Computed values

At the DFT-r2SCAN level, an O atom (bonded to 3 Ga and 1 Zn; to 1 In, 2 Ga and 1 Zn without the defect; 3.84 Å from the defect) at an O vacancy (charge +2; the missing O was bonded to 1 Ga and 2 Zn; nearest metals Zn at 1.9 Å, Zn at 2.0 Å, Ga at 2.2 Å, Zn at 3.3 Å and Ga at 3.5 Å) in a-InGaZnO4 at a low density of 5.24 g/cm³ (remark: such values missed their lab check; a learned potential made the glass) shows a C_Q(¹⁷O) of 4.58 MHz and a quadrupolar asymmetry of 0.31.